Crystal & Symmetry & System & Theory & Result \\
\hline
paraguanajuatite (bismuth triselenide) & - & (0001) surface plane & r2SCAN+rVV10 & E_vac − E_VBM 5.9 eV \\
BiCoGeO5 & P21/c & - & r2SCAN+U+rVV10 & maximum magnetic moment on an individual atom 2.92 Bohr magnetons; spontaneous magnetization 0.50 T \\
CuZr₂N₃ & Pnma & - & DFT-r2SCAN & calculated direct band gap 0.57 eV \\
Nb4Fe7Si & P-3m1 & - & r2SCAN+rVV10 & crystal density 8.16 g/cm³; ΔE vs. competing phases 1 meV atom⁻¹; crystal binding energy relative to isolated atoms 5.73 eV per atom; density of states at the Fermi energy 0.91 per eV per atom \\
BaMnSbSe4 & P21/c & - & DFT-r2SCAN & formation enthalpy -1.1 eV per atom \\
FeSc₃O₆ & R3̄ & - & r2SCAN+U & maximum magnetic moment on an individual atom 4.03 Bohr magnetons; spontaneous magnetization 0.00 T; energy of the lowest non-ferromagnetic order relative to the ferromagnetic state -5 meV per magnetic atom \\
Cr5B3 & I4/mcm & (112) surface, no spin & DFT-r2SCAN & surface energy 3.5 J/m^2 \\
SbTeI & P3m1 & - & r2SCAN+rVV10 & net spin moment 0.0 Bohr magnetons per atom \\